{"compound": "GaN(10-10) with one F atop each top-layer Ga and one H atop each top-layer N, after 2.0 HF/nm² uptake", "system": "removal of one surface atom as NH3(g), A = 0.99 nm² per surface cell", "method": "HSE06//r2SCAN+rVV10", "remark": "not checked against measurements; an upper bound", "E_rem, lowest value among the sites found, any ligands sourced from the surface [eV]": 2.55}
{"compound": "Br-adsorbed Si(111) (θ = 15.6 Br/nm², clean starting surface: 2×2 with adatoms and rest atoms)", "system": "removal of one surface atom as SiBr3(g), A = 1.53 nm² per surface cell", "method": "HSE06//r2SCAN+rVV10", "remark": "not checked against measurements; a rebuilt layer, which a real surface needn't reach; an upper bound", "E_rem, lowest value among the sites found, any ligands sourced from the surface [eV]": 1.24}
{"compound": "4H-SiC(000-1), with one H on each top C atom, after adsorbing 6.1 HCl per nm²", "system": "removal of one surface atom as SiCl4(g), 0.98 nm² cell", "method": "RPBE//r2SCAN+rVV10", "remark": "not checked against measurements; a rebuilt layer, which a real surface needn't reach; an upper bound; on the hexagonally stacked one of this polytype's two terraces", "E_rem, lowest value among the sites found, any ligands sourced from the surface [eV]": 1.10}
{"compound": "Ge(110):H (one H per top Ge atom) after 4.4 nm⁻² of the H is displaced by Br", "system": "removal of one surface atom as GeBr4(g), A = 1.36 nm² per surface cell", "method": "HSE06//r2SCAN+rVV10", "remark": "not checked against measurements; an upper bound", "E_rem, lowest value among the sites found, any ligands sourced from the surface [eV]": 4.86}